Simulation summary

Compound; Symmetry; Case; Functional; Remark; Result; measured
Pb4Mg2Se3Te3; Cm, monoclinic; P = 1.5 GPa; PBEsol; -; "a 14.22 Å; unit cell dimension b 4.253 Å; length of lattice vector c 12.06 Å; crystallographic density D_x 7.553 g/cc; average nearest-neighbor distance ⟨d_NN⟩ 2.907 Å; Mg-site bond length averaged over the 6 nearest neighbours 2.854 Å"; -
Ga2Al2AsSb3; Pmm2, orthorhombic; Pmm2 ordering; r2SCAN50; -; calculated bandgap energy 2.91 eV; -
Heusler UNi2In; -; -; HISS; -; calculated bandgap energy 0.00 eV; band gap = 0 eV (MnCu2Al type, a metal, no gap)
CaPdGa; P21/c; -; r²SCAN; -; bulk modulus 61 GPa; -
Ta5W4Mo; P4/mmm, tetragonal; +3% uniaxial deformation along [110], cell otherwise fixed; r²SCAN; doubtful; strain-induced change in total energy 15.83 meV atom⁻¹; -
Sr2Pd2Ag; C2/c; -; PBEsol; -; "transverse elastic wave velocity in the polycrystal 1.802 km/s; θ_D from elastic constants 209.8 K"; -
FeNi5; Cmmm; +1.5% uniaxial strain along [001]; EAM (force field); -; atomic volume 11.1 Å³/atom; -
Nb5C4N; R-3m; at 10 GPa; HSE06; -; calculated bandgap energy 0.00 eV; -